Q: What does rev-vdW-DF2//r²SCAN+rVV10 give for the reaction Mo(NtBu)2(NMe2)2 → C12H29MoN4* + H* (by C-H scission; Mo(NtBu)2(NMe2)2 = bis(tert-butylimido)bis(dimethylamido)molybdenum) on amorphous RuO2 film on Ru(0001) bearing 3.8 OH/nm² (model of the native oxide on Ru) (1.57 nm² supercell) (remark: r2SCAN+rVV10 missed its lab check on barriers; includes a change of the surface's moments; its electronic state is in doubt; one patch of a glass that a learned potential made)?
A: The Ea from the adsorbed state is 1.07 eV.

Task: estimate the optB88-vdW//r²SCAN+rVV10 result for the reaction HfCp(OMe)3 → C8H13HfO3* + H* (by C-H scission, on the surface's metal atoms; HfCp(OMe)3 = (cyclopentadienyl)trimethoxohafnium) on clean distorted cubic-phase TaN(100) (1.54 nm² supercell) (remark: not checked against measurements; a structure isn't fully relaxed; its electronic state is in doubt; the ideal slab's distortion is peculiar to this cell).
Answer: reaction energy to the adsorbed products, relative to the separated reactants -4.36 eV

Q: What does HSE06-D3(BJ)//r²SCAN+rVV10 give for tris(cyclopentadienyl)lanthanum adsorbed on a full inhibitor layer of (dimethylamino)trimethylsilane (bound by SiMe3(NMe2) + H* → SiC3H9* + C2H7N; 2.5 per nm²) on a-HfO2 with a surface OH coverage of 6.7 per nm² (1.19 nm² supercell) (remark: not checked against measurements; one patch of a glass that a learned potential made)?
A: The E_ads of the molecule (negative = bound) is -1.24 eV.

Q: What does transition-state theory on rev-vdW-DF2//r²SCAN+rVV10 give for the reaction MoCl5 → MoCl4* + Cl* at a full inhibitor layer of (dimethylamino)trimethylsilane (bound by SiMe3(NMe2) → SiC3H9* + C2H6N*; 1.2 per nm²), less one molecule per cell, on W(110) with a (2×1) array of threefold-coordinated O adatoms at a coverage of 0.5 ML (1.70 nm² supercell, gas pressure 10 Pa) (remark: not checked against measurements; from a constrained structure, not a true saddle; other bonds change too; the product can fall back, so it assumes a further step that takes 1 s; with estimated vibrations)?
A: The base-10 logarithm of the per-site net rate in s⁻¹ at 250 °C, assuming no competing reactions is 4.1, the base-10 logarithm of the per-site net rate in s⁻¹ at 400 °C, assuming no competing reactions is 3.9 and the base-10 logarithm of the per-site net rate in s⁻¹ at 550 °C, assuming no competing reactions is 3.4.

Q: What does transition-state theory on rev-vdW-DF2//r²SCAN+rVV10 give for the reaction [CH3O]* + Ru(PhEt)(Et-chd) → [CH3O]Ru(PhEt)* + Et-chd (Ru(PhEt)(Et-chd) = (1-ethyl-1,4-cyclohexadiene)(ethylbenzene)ruthenium) at a full inhibitor layer of trimethoxy(propyl)silane (bound by Si(nPr)(OMe)3 → SiC5H13O2* + CH3O*; 1.7 per nm²) on clean TiN(100) (1.78 nm² supercell, gas pressure 10 Pa) (remark: not checked against measurements; a spectator ligand has slipped on or left its metal; the separated products may be too high; with estimated vibrations)?
A: The −kB d ln k_des/d(1/T) of the gaseous product at 250 °C is 0.68 eV and the 250 °C desorption rate constant of the gaseous product, as log10(k/s⁻¹) is 12.1.

Task: estimate the transition-state theory on r²SCAN+rVV10 result for the reaction MoOCl4 → MoOCl3* + Cl* on Ru (10-10), bare (0.92 nm² supercell, gas pressure 10 Pa) (remark: this method missed its lab check on sticking probabilities; a bond of the adsorbed molecule is much longer than in the gas; other bonds change too; r2SCAN+rVV10's magnetism here may be an artefact).
Answer: base-10 logarithm of the per-site net rate in s⁻¹ at 150 °C, assuming no competing reactions 4.2, base-10 logarithm of the per-site net rate in s⁻¹ at 250 °C, assuming no competing reactions 4.2, base-10 logarithm of the per-site net rate in s⁻¹ at 350 °C, assuming no competing reactions 4.1 and base-10 logarithm of the per-site net rate in s⁻¹ at 450 °C, assuming no competing reactions 4.1

Task: estimate the transition-state theory on r²SCAN+rVV10 result for HfCl4 adsorbed on a full inhibitor layer of methanesulfonic acid (bound by MeSO3H → CH3SO3* + ½ H2; 5.4 per nm²) on Cu (111), bare (1.48 nm² supercell) (remark: not checked against measurements; the reference layer relaxed to a lower form; with estimated vibrations).
Answer: log10 of the pre-exponential factor for molecular desorption in s⁻¹ at 250 °C 16.8, log10 of the first-order rate constant for molecular desorption in s⁻¹ at 150 °C 5.0, log10 of the first-order rate constant for molecular desorption in s⁻¹ at 250 °C 7.2 and log10 of the first-order rate constant for molecular desorption in s⁻¹ at 350 °C 8.8

Task: estimate the r²SCAN+rVV10 result for the reaction Si-H* + RuO4 → Si-(RuO4·H)* on H/Si(110) (1 H on each first-layer Si) (1.25 nm² supercell) (remark: this method missed its lab check on barriers; a lower path may exist).
Answer: ΔETS (vs. separated reactants) -0.18 eV

Q: What does transition-state theory on optB88-vdW//r²SCAN+rVV10 give for the reaction C4H7O* → C4H6O + H* at a full inhibitor layer of butanal (bound by butanal → C4H7O* + ½ H2; 5.4 per nm²) on Pt (111), bare (1.67 nm² supercell) (remark: r2SCAN+rVV10 missed its lab check on layers' densities and losses; other bonds change too; the reference surface relaxed to a lower form)?
A: The −kB d ln k_des/d(1/T) of the gaseous product at 250 °C is 1.51 eV and the 250 °C desorption rate constant of the gaseous product, as log10(k/s⁻¹) is 5.1.

Q: What does transition-state theory on ωB97M-V//r²SCAN+rVV10 give for the reaction C7H5O2* + H* → PhCOOH at a full inhibitor layer of benzoic acid (bound by PhCOOH + OH* → C7H5O2* + H2O; 3.4 per nm²) on a-SiO2 with a surface OH coverage of 4.1 per nm² (1.45 nm² supercell) (remark: r2SCAN+rVV10 missed its lab check on layers' densities and losses; one patch of a glass that a learned potential made; the slab has a lower form; with estimated vibrations)?
A: The −kB d ln k_des/d(1/T) of the gaseous product at 250 °C is 0.91 eV and the 250 °C desorption rate constant of the gaseous product, as log10(k/s⁻¹) is 8.5.

Task: estimate the optB88-vdW//r²SCAN+rVV10 result for the reaction Hf(NMe2)4 → C8H23HfN4* + H* (by C-H scission; Hf(NMe2)4 = tetrakis(dimethylamido)hafnium) at a full inhibitor layer of butanethiol (bound by BuSH → C4H9S* + ½ H2; 6.5 per nm²) on clean NiAl(110) (0.92 nm² supercell) (remark: not checked against measurements; a surface atom is drawn up, over an unknown barrier; from a constrained structure, not a true saddle; the inhibitors move aside, over an unknown barrier).
Answer: ΔETS (vs. separated reactants) 5.96 eV and transition-state destabilization by the inhibitor (positive if raised), inhibited minus uninhibited surface at their respective best sites 7.19 eV

Task: estimate the transition-state theory on r²SCAN+rVV10 result for the reaction [C6H12BO2]* + MoO2Cl2 → Cl* + [C6H12BO2]MoO2Cl* at a full inhibitor layer of pinacolborane (bound by HBpin → BC6H12O2* + ½ H2; 2.6 per nm²) on Mo (110), bare (1.54 nm² supercell, gas pressure 10 Pa) (remark: not checked against measurements; from a constrained structure, not a true saddle; the adsorbed precursor is ionized, so this holds only at about one per cell; the top may be a constrained point on the way into the layer; with estimated vibrations).
Answer: base-10 logarithm of the per-site net rate in s⁻¹ at 250 °C, assuming no competing reactions -1.8, base-10 logarithm of the per-site net rate in s⁻¹ at 400 °C, assuming no competing reactions -1.5 and base-10 logarithm of the per-site net rate in s⁻¹ at 550 °C, assuming no competing reactions -1.3